First-principles data

[HSE06] B on C's site with added H near the interface of SiO2 on the polar faces of 4H-SiC, 1.3 Å into the 4H-SiC from interface 1, the Si face, (0001), of 4H-SiC against SiO2 (remark: one site in one model; its depth differs with its charge; this method missed its lab check): Fermi level above the 4H-SiC VBM at which charge states +1 and 0 have equal formation energy = 0.08 eV